Computed values

pristine TiN(100), reaction [C4H9S]* + Mo(MeCp)(CO)2(NO) → [C4H9S]Mo(MeCp)(CO)(NO)* + CO (Mo(MeCp)(CO)2(NO) = dicarbonyl(methylcyclopentadienyl)(nitrosyl)molybdenum) at a full inhibitor layer of butanethiol (bound by BuSH → C4H9S* + ½ H2; 5.6 per nm²), less one molecule per cell,, 1.78 nm² periodic slab model; r²SCAN+rVV10 (remark: not checked against measurements; an unconfirmed saddle; other bonds change too; the reference layer relaxed to a lower form); apparent activation energy relative to the separated reactants 1.74 eV; ETS − EIS, with the adsorbed state as initial state (IS) 2.33 eV